WRhPtNi (space group I-4m2, no. 119), copper at the platinum position (Cu_Pt), 1 out of 8
functional: r²SCAN+rVV10
substitutional energy: 1.11 eV

Sc2Pd5Al (space group Pbam, no. 55), neutral palladium vacancy (V_Pd) (next to 2 Al, 6 Pd and 4 Sc), 32 atoms per supercell, pure elements as reference
functional: r2SCAN meta-GGA
ΔEf: 1.66 eV